rutile TiO2, (111) film strained 50% of the way to the lattice of RhO2, space group Imma, the ideal rutile cell's axes a ≤ b
functional: GGA-PBEsol
remark: the same calculation in PBEsol on the r2SCAN+rVV10 structure missed its lab check
optical dielectric constant along the a axis: 7.27
ε∞ along b: 7.27
ε∞ (E ∥ c): 8.68

perovskite phase of KNbO3, SG R3m, σij = 0, pseudocubic a ≤ b ≤ c
functional: PBEsol on r2SCAN+rVV10 geometries
remark: this method missed its lab check; one mode may be slightly unstable
optical dielectric constant along the a axis: 5.51
ε∞ along b: 5.52
ε∞ (E ∥ c): 5.52

rutile TiO2, (111) film at 0% biaxial strain, space group P42/mnm, the ideal rutile cell's axes a ≤ b
functional: PBEsol on r2SCAN+rVV10 geometries
remark: this method missed its lab check
optical dielectric constant along the a axis: 7.40
ε∞ along b: 7.40
ε∞ (E ∥ c): 8.86

Al/Mo co-substituted anatase TiO2 with 2 Al and 1 Mo on the Ti sublattice per 16 f.u., lowest-energy arrangement identified, zero stress, space group P-4m2, ideal anatase cell setting with a ≤ b
functional: LDA
remark: the same calculation in PBEsol on the r2SCAN+rVV10 structure missed its lab check
optical dielectric constant along the a axis: 6.44
ε∞ along b: 6.44
ε∞ (E ∥ c): 5.99

anatase-type TiO2, (001) film clamped to the lattice of SrRuO3, space group P41212, the ideal anatase cell's axes a ≤ b
functional: GGA-PBEsol
remark: the same calculation in PBEsol on the r2SCAN+rVV10 structure missed its lab check
optical dielectric constant along the a axis: 6.55
ε∞ along b: 6.55
ε∞ (E ∥ c): 6.39

perovskite phase of SrCeO3, SG Pnma, σij = 0, pseudocubic a ≤ b ≤ c
functional: PBEsol on r2SCAN+rVV10 geometries
remark: this method missed its lab check
optical dielectric constant along the a axis: 5.19
ε∞ along b: 5.30
ε∞ (E ∥ c): 5.30

perovskite phase of CdHfO3, SG R3c, σij = 0, pseudocubic a ≤ b ≤ c
functional: LDA
remark: the same calculation in PBEsol on the r2SCAN+rVV10 structure missed its lab check
optical dielectric constant along the a axis: 5.00
ε∞ along b: 5.00
ε∞ (E ∥ c): 5.00

perovskite phase of BaZrO3, (001) film at +2% biaxial strain, space group Fmmm, pseudocubic axes a ≤ b
functional: LDA
remark: the same calculation in PBEsol on the r2SCAN+rVV10 structure missed its lab check; its symmetry isn't settled
optical dielectric constant along the a axis: 4.96
ε∞ along b: 4.90
ε∞ (E ∥ c): 4.93

(001)-oriented TiO2/HfO2 superlattice in the rutile structure, 1 and 1 cation planes in turn, stress-free, space group Cmm2, the ideal rutile cell's axes a ≤ b
functional: GGA-PBEsol
remark: the same calculation in PBEsol on the r2SCAN+rVV10 structure missed its lab check; its symmetry isn't settled
optical dielectric constant along the a axis: 5.57
ε∞ along b: 5.57
ε∞ (E ∥ c): 5.88

(Al, H) co-doped anatase TiO2 (1 Al_Ti + 1 H_i in 8 f.u.), lowest in energy of the arrangements tried, cell shape and volume relaxed, space group P1, parent anatase cell axes with a ≤ b
functional: LDA
remark: the same calculation in PBEsol on the r2SCAN+rVV10 structure missed its lab check
optical dielectric constant along the a axis: 6.40
ε∞ along b: 6.22
ε∞ (E ∥ c): 5.68

perovskite SrTiO3 with 2 Ca for Sr in 8 formula units, one quasi-random cell, stress-free, space group Pmm2, pseudocubic axes a ≤ b ≤ c
functional: GGA-PBEsol
remark: the same calculation in PBEsol on the r2SCAN+rVV10 structure missed its lab check
optical dielectric constant along the a axis: 6.20
ε∞ along b: 6.18
ε∞ (E ∥ c): 5.84

NaCl-type MgO–CaO superlattice with (111) orientation, layers 1 and 1 cation planes thick, unstressed R-3m cell, pseudo-cubic axes ordered a ≤ b ≤ c
functional: LDA
remark: the same calculation in PBEsol on the r2SCAN+rVV10 structure missed its lab check
optical dielectric constant along the a axis: 3.63
ε∞ along b: 3.63
ε∞ (E ∥ c): 3.63

(La, H) co-doped rutile TiO2 (2 Ti-site La and 2 interstitial H in 8 f.u.), most favorable arrangement found, cell and ions relaxed, space group P-1, axes referred to ideal rutile, a ≤ b
functional: LDA
remark: the same calculation in PBEsol on the r2SCAN+rVV10 structure missed its lab check; the rutile cell is probably only metastable; the rutile cell is partly reconstructed
optical dielectric constant along the a axis: 5.19
ε∞ along b: 5.39
ε∞ (E ∥ c): 5.80

Zn/W co-substituted anatase TiO2 with 1 Zn and 1 W on the Ti sublattice per 8 f.u., lowest-energy arrangement identified, zero stress, space group P-42m, ideal anatase cell setting with a ≤ b
functional: GGA-PBEsol
remark: the same calculation in PBEsol on the r2SCAN+rVV10 structure missed its lab check
optical dielectric constant along the a axis: 6.50
ε∞ along b: 6.50
ε∞ (E ∥ c): 5.92

(110)-oriented TiO2/HfO2 superlattice in the rutile structure, alternating layers 1 and 3 cation planes thick, no external stress, space group Pm, ideal rutile setting with a ≤ b
functional: PBEsol on r2SCAN+rVV10 geometries
remark: this method missed its lab check
optical dielectric constant along the a axis: 4.93
ε∞ along b: 4.93
ε∞ (E ∥ c): 5.54

perovskite superlattice with SrTiO3 and LaAlO3 layered parallel to the (001) plane, repeat unit of 3 then 1 cation planes, zero applied stress, space group P4bm, axes a ≤ b of the pseudocubic cell
functional: LDA
remark: the same calculation in PBEsol on the r2SCAN+rVV10 structure missed its lab check
optical dielectric constant along the a axis: 5.83
ε∞ along b: 5.83
ε∞ (E ∥ c): 5.58